Computed values

- CsKNa2Mg4P4 [I4mm]: DFT-HSE06 ΔEf -0.67 eV per atom
- AlSeCl [Pmmn]: MS1 (remark: doubtful: it includes the strain energy of another functional's geometry) ΔEf -1.16 eV per atom
- LaMn2Sn2 [I4/mmm]: DFT-PBEsol (remark: not the ground state) ΔEf -0.20 eV per atom
- ZnAl2O4 [Cmcm]: DFT-PBEsol ΔEf -2.57 eV per atom; vs lab value: ZnAl2O4 (gahnite, Fd-3m): formation enthalpy = -493.6 kcal/mol (298 K)
- HfSi4C3Ge2 [Imm2]: rev-vdW-DF2 ΔEf 0.10 eV per atom
- Ga5Al3Te3Se5 [P3m1]: PBEsol+D3(BJ) (remark: doubtful: it includes the strain energy of another functional's geometry) ΔEf -0.40 eV per atom
- lacunar spinel Nb4GaS8: DFT-r2SCAN ΔEf -1.21 eV per atom
- CrGeO4 [P-421m]: DFT-PBEsol ΔEf -1.87 eV per atom
- VNi3Se4 [Imm2]: PET-OMat-S (machine-learned potential) ΔEf -0.39 eV per atom
- MgCuO2 [I4mm]: DFT (LDA) ΔEf -1.60 eV per atom
- C4H24Cl2N8NiO8S4 [P-1]: rVV10 ΔEf -0.42 eV per atom
- La2PdGa3 [Fmmm]: rMS-RPBEl (remark: doubtful: it includes the strain energy of another functional's geometry) ΔEf -0.78 eV per atom
- AuHgS [Cmcm]: DFT-PBEsol ΔEf 0.07 eV per atom
- ordered InAs0.5Sb0.5 [P4/nmm], started as P4/nmm: DFT-PBEsol ΔEf 0.00 eV per atom
- Fe3CoSi4 [R3]: DFT-PBEsol ΔEf -0.65 eV per atom
- Zr2AuGa3 [R-3m]: mBEEF (remark: doubtful: it includes the strain energy of another functional's geometry) ΔEf -0.67 eV per atom